Simulation summary

formula	symmetry	system	functional	remark	result
the gas-phase insertion MoO2I2 + SiCl2 → MoO2(SiCl2I)I	-	-	ωB97X-D3(BJ)	a species has a lower, rearranged form	entropy change of the reaction at 298 K and 1 bar -161.6 J/(mol K); zero-point energy difference (products minus reactants) 4.8 kJ/mol
pristine (0001) face of the α polymorph of Al2O3	-	ordered monolayer of the sulfonic acid C12H26O3S (R-SO3H → RSO3* + H*, R = dodecyl, H* on a surface anion), 1-molecule cell, 2.56 molecules/nm²	optB88-vdW on rev-vdW-DF2 geometries	not checked against measurements	SAM formation energy per molecule vs the unfunctionalized surface and gas-phase precursor (negative if exothermic) -4.29 eV
amorphous In-Ga-Zn-O (In:Ga:Zn = 2:1:2)	-	O atom (neighbours Zn at 1.99 Å (which has 4 O), In at 2.05 Å (4 O), In at 2.12 Å (5 O), Zn at 2.12 Å (4 O); 3.0 Å from the defect) at an O vacancy (charge 0; the missing O was bonded to 1 In, 1 Ga and 1 Zn; nearest metals Ga at 1.6 Å, Zn at 1.6 Å, In at 2.0 Å, In at 3.5 Å and Ga at 3.6 Å)	HSE06 ΔSCF on r²SCAN geometries	not checked against measurements; a learned potential made the glass	O 1s core-level binding energy shift relative to the O average in the defect-free film -0.28 eV
titanium disilicide (TiSi2)	Cmcm, no. 63	exchange of a host Ti atom with a neighboring Ti vacancy, hop length 3.57 Å, hop vector (0, 0, 1) in units of the lattice vectors a, b, c	RPBE + a wind-force scattering model	the same calculation in r2SCAN missed its lab check; its sign is often wrong in transition metals	wind effective charge–resistivity product K for current along the hop direction (negative if the atom is pushed with the electrons) -392 uOhm cm
gas-phase reaction H2O → OH + H	-	-	optB88-vdW//PBE0-D3(BJ)	not checked against measurements	ΔHr(T = 298 K) 493.8 kJ/mol
a-HfO2 (6.7 OH/nm²)	-	reaction O-H* + HfCp2Me2 → O-Hf(C5H5)2Me* + CH4 (HfCp2Me2 = bis(cyclopentadienyl)dimethylhafnium) at a full inhibitor layer of butanethiol (bound by BuSH + OH* → C4H9S* + H2O; 3.3 per nm²), less one molecule per cell,, surface cell area 1.19 nm²	optB88-vdW//r²SCAN+rVV10	not checked against measurements; one patch of a glass that a learned potential made; the top may be a constrained point on the way into the layer	ETS relative to the separated reactants -0.59 eV; transition-state destabilization by the inhibitor (positive if raised), inhibited minus uninhibited surface at their respective best sites -0.13 eV
Co at the Σ7 (21-30)[0001] STGB in hcp Ru	-	dopant on Ru site, 1.64 dopant atoms/nm²	r²SCAN + Landauer transport	this method missed its lab check on pure metals' clean boundaries; what a magnetic solute adds depends strongly on the functional; the functionals differ on the solute's moment; may not be converged	solute-induced increase in specific grain boundary resistance 0.014 fΩ m²; area-specific resistance 0.590 fΩ m²; average reflection probability R 46.4 %; areal Landauer conductance 0.7862 ×10¹⁵ S/m²
amorphous In-Ga-Zn-O (In:Ga:Zn = 2:3:1)	-	Ga atom (bonded to 4 O; 3.37 Å from the defect) at an O vacancy holding one H (charge -1; as H on metal; the missing O was bonded to 1 In and 2 Ga; nearest metals Ga at 2.0 Å, In at 2.1 Å, Ga at 2.2 Å, Ga at 2.6 Å and Ga at 3.4 Å)	r²SCAN	such values missed their lab check; a learned potential made the glass; it may ionize in a larger cell; metals trap two of the electrons, and in HSE06 such forms are almost never as stable as charge +1	⁷¹Ga quadrupolar coupling constant C_Q -8.9 MHz; asymmetry parameter of the nuclear quadrupole interaction 0.60
Ga dangling bond (backed by three N) with Si in place of the Ga near the interface of Al2SiO5 on GaN(0001)	-	depth 0.8 Å in the GaN, Ga-polar (0001) face against Al2SiO5, interface 1	HSE	one site in one model	total spin moment in charge state +1 1 μB; length of the shortest bond formed by the Si atom, with N, charge state +1 1.782 Å; atomic charge of Si in the intrinsic atomic orbital basis, charge state +1 1.11 e; peak single-atom spin from Hirshfeld population analysis, on Si, in the +1 charge state 0.55 μB
isolated Li⁰–O⁰ atom pair	-	μ < 0 if O is δ−, lowest-energy electronic solution found	scalar-relativistic r²SCAN	-	μ at 0.05 Å separation 0.34 D; μ at 0.07 Å separation 0.83 D; μ at 0.1 Å separation 2.07 D; μ at 0.125 Å separation 3.30 D; μ at 0.15 Å separation 4.10 D; μ at 0.2 Å separation 4.22 D
gas-phase dissociation HfEt(NMe2)3 → Hf(NMe2)3 + C2H5	-	-	ωB97M-V//ωB97X-D3(BJ)	not checked against measurements	bond dissociation energy D_0 3.29 eV
amorphous In-Ga-Zn-O (In:Ga:Zn = 4:2:3)	-	O atom (bonded to 2 In and 2 Zn; 2.87 Å from the defect) at an O vacancy holding one H (charge -1; as H on metal; the missing O was bonded to 3 In and 1 Zn; nearest metals In at 1.9 Å, In at 2.2 Å, In at 2.2 Å, In at 2.4 Å and Zn at 2.9 Å)	r²SCAN	not checked against measurements; a learned potential made the glass; it may ionize in a larger cell; metals trap two of the electrons, and in HSE06 such forms are almost never as stable as charge +1; without the cell's charged background, about 0.2 eV higher per unit of positive charge; with the core hole its sign may differ	O 1s XPS binding energy shift (initial-state approximation) referenced to the mean of all O sites in the defect-free film -0.42 eV; initial-state contribution to the O 1s binding energy shift, referenced to the same atom with no defect present -0.15 eV
Co(CH3CH(CH3)NCHCNCH(CH3)CH3) adsorbed on Co/Si-terminated CoSi(100) precovered with 12.8 Si per nm²	-	1.56 nm² cell	optB88-vdW//rev-vdW-DF2	the same calculation in rev-vdW-DF2 missed its lab check on clean surfaces	ΔEf [Co(s), CH4(g), NH3(g), H2(g) reference] 5.56 eV; change in adsorbate binding energy from the clean surface (positive = weakened, negative = strengthened) -0.40 eV
removal of one neutral CF3 fragment from the free SeH(CF3)⁻ ion to leave SeH⁻	-	-	ωB97M-V//ωB97X-D3(BJ)	not checked against measurements	dissociation energy at 0 K 0.84 eV
the gas-phase dissociative ionization e⁻ + Mo(CO)(PF3) → Mo(PF3) + CO⁺ + 2 e⁻	-	-	ωB97M-V//ωB97X-D3(BJ)	not checked against measurements; a ground state's spin is unsure	minimum energy thermochemically required for the reaction at 0 K 15.90 eV
P substituting for one Rh atom at a depth of 4.0 Å in Rh(110)	-	-	RPBE on rescaled rev-vdW-DF2 geometries	the same calculation in rev-vdW-DF2 missed its lab check on pure metals	P-on-Rh defect formation energy E_f (chemical potentials: gas-phase PH3 − 3/2 H2 for P, elemental solid for Rh) -0.14 eV; energy of segregation from the corresponding site 5.2 Å deep to this site (negative if favorable) -0.02 eV